DFT results

Calculations on the reaction [C2H3O2]* + Ti(NMe2)4 → NMe2* + [C2H3O2]Ti(NMe2)3 (Ti(NMe2)4 = tetrakis(dimethylamido)titanium) at a full inhibitor layer of acetic acid (bound by AcOH + OH* → C2H3O2* + H2O; 3.4 per nm²), less one molecule per cell, on amorphous SiO2 with 4.1 OH per 100 Å² of surface (1.45 nm² cell, gas at 10 Pa) with transition-state theory on HSE06-D3(BJ)//r2SCAN+rVV10 (remark: not checked against measurements; an unconfirmed saddle; one patch of a glass that a learned potential made; the separated products may be too high; the slab has a lower form; with estimated vibrations) yield a log10 of the net rate per site in s⁻¹, ignoring competing reactions (150 °C) of -7.9, a log10 of the net rate per site in s⁻¹, ignoring competing reactions (250 °C) of -7.6 and a log10 of the net rate per site in s⁻¹, ignoring competing reactions (350 °C) of -7.4.
With PBEsol on HSE06 geometries, we obtain for a F_O-F_O pair in monoclinic hafnium dioxide (#14) (charge -1, spin 1/2, on the O site with 3 Hf at a mean 2.08 Å and the O site with 3 Hf at a mean 2.08 Å, about C1 symmetry, nucleus: Hf with 5 O at 2.05 to 2.60 Å and 1 F at 2.23 Å, with the most spin) a net spin on the atom (in its Voronoi cell) of 0.279 electrons.
With LAK on r2SCAN geometries, we obtain for a Zn atom (bonded to 4 O; 3.49 Å from the defect) at an O vacancy holding one H (charge +1; as H on metal; the missing O was bonded to 2 In, 1 Ga and 1 Zn; nearest metals Ga at 1.7 Å, Zn at 2.0 Å, In at 2.6 Å, In at 2.9 Å and Ga at 3.2 Å) in InGaZnO4 in a low-density amorphous state at 5.53 g/cm³ (remark: such values missed their lab check; a learned potential made the glass) a quadrupole coupling C_Q of ⁶⁷Zn of 22.6 MHz.
With rev-vdW-DF2, we obtain for the band of the symmetric C-H stretch of CH2 bonded to C and Si (one mode per cell) at the reacting site after the step N-H* + Si(nPr)Cl3 → N-Si(nPr)Cl2* + HCl on β-Si3N4(0001) with 6.0 NH2/nm² and 6.0 NH/nm² (1.5 nm² cell) (remark: such values missed their lab check in r2SCAN+rVV10; the product may have lower forms) a harmonic wavenumber of 2906 cm-1.
Calculations on N(CH3)2* + N2H4* → HN(CH3)2* + NH2NH* on Mo(111) with harmonic transition-state theory on rev-vdW-DF2 (remark: this method missed its lab check on barriers) yield a log10 of the forward rate constant in s⁻¹ (200 °C, per site at unit coverages) of 10.1, a log10 of the forward rate constant in s⁻¹ (300 °C, per site at unit coverages) of 10.6, a log10 of the forward rate constant in s⁻¹ (400 °C, per site at unit coverages) of 10.9 and a log10 of the backward rate constant in s⁻¹ (300 °C, per site at unit coverages) of 5.9.
With DFT (r2SCAN), we obtain for a Si_La-O_i pair in hexagonal lanthanum(III) oxide (in its lowest form at each charge) (remark: the pair may not be bound; not checked against measurements) a relaxation volume (charge +1, Fermi level at the valence band top) of 10.7 Å³, a relaxation volume (charge +1, Fermi level at the conduction band bottom) of 11.0 Å³, a slope of the formation energy with tensile biaxial strain in the (001) plane (charge +1, Fermi level at the valence band top) of 214 meV/%, a slope of the formation energy with tensile strain under uniaxial stress along [100] (charge +1, Fermi level at the valence band top, minimum over orientations) of -23 meV/% and a slope of the formation energy with tensile strain under uniaxial stress along [100] (charge +1, Fermi level at the valence band top, maximum over orientations) of 73 meV/%.
Calculations on Li and B co-doped wurtzite ZnO (16.7% and 16.7% of cation sites, respectively) (stress-free, one quasi-random Zn32Li8B8O48 cell) with r2SCAN+rVV10 (remark: not checked against measurements) yield a longitudinal sound speed along c at open circuit of 5.93 km/s.
Calculations on the dissociation of adsorbed CH3C(C)CH2 into adsorbed CH3C(C)CH and H on Ir(111) with RPBE//rev-vdW-DF2 yield an activation barrier from the adsorbed reactant of 0.74 eV.
Calculations on a surface Si atom (bonded to 3 Si, and to Cl of the adsorbate; 0.3 Å below the adsorbate-free surface's top heavy atom; one of 2 alike) beside reacted HfCl4 (split into Cl2Hf (on Si) and 2 × Cl (on Si)) on clean Si(100)-p(2×2) with buckled dimers (coverage 0.85 per nm²) with PBEsol ΔSCF on r2SCAN+rVV10 geometries (remark: its lab check passed, but had no case like this; other products may be lower) yield a core-level Si 2p3/2 binding energy (from the vacuum level of the adsorbate-free surface, calibrated to one measured line) of 105.09 eV and a core-level Si 2p3/2 binding-energy shift (relative to the substrate's own line) of 0.75 eV.
With ωB97X-D3(BJ), we obtain for gaseous IrCl(OH)⁺ (singlet, cation of: chloro(hydroxo)iridium) (remark: a ground state's spin is unsure) a Ir-Cl distance of 2.082 Å, a Ir-O distance of 1.756 Å and a Cl-Ir-O angle of 141 degrees.
Calculations on Pt5HgP (#123) (r2SCAN structure) with r2SCAN + Boltzmann transport with a constant mean free path (remark: this method missed its lab check; a component's sign depends on the scattering that is assumed) yield an ordinary weak-field Hall coefficient at 295 K (negative if electron-like) (field along a) of 4.60 ×10⁻¹⁰ m³/C, an ordinary weak-field Hall coefficient at 295 K (negative if electron-like) (field along c) of 2.42 ×10⁻¹⁰ m³/C and an ordinary weak-field Hall coefficient at 295 K (negative if electron-like) (averaged over directions) of 3.87 ×10⁻¹⁰ m³/C.
Calculations on TiCl4 adsorbed on a full inhibitor layer of butanethiol (bound by BuSH → C4H9S* + ½ H2; 5.7 per nm²) on bare Ru(0001) (1.57 nm² cell) with r2SCAN+rVV10 (remark: not checked against measurements) yield a molecular adsorption energy (negative if bound) of -0.66 eV.
Calculations on an O atom (bonded to C, and to Al of the surface) of intact adsorbed RuCpEt(CO)2 on amorphous Al2O3 with 7.2 OH per nm² (coverage 0.90 per nm²) with r2SCAN ΔSCF on r2SCAN+rVV10 geometries (remark: its lab check passed, but had no case like this; one small patch, and a learned potential made the glass; the surface is metastable, as it has a lower form) yield a core-level O 1s binding energy (from the vacuum level of the adsorbate-free surface, calibrated to one measured line) of 538.91 eV, a core-level O 1s binding-energy shift (relative to the substrate's own line) of 2.87 eV, an initial-state part of the O 1s shift (relative to the substrate's own line) of 3.13 eV and a final-state (screening) part of the O 1s shift (relative to the substrate's own line) of -0.26 eV.
Calculations on the dissociation step *CH3C(N)NC(CH2)CH2 → *CH2C(CH2)N + *CH3CN on the (111) facet of Cu with RPBE//rev-vdW-DF2 (remark: not checked against measurements) yield a reaction energy (each species adsorbed separately) of 0.88 eV.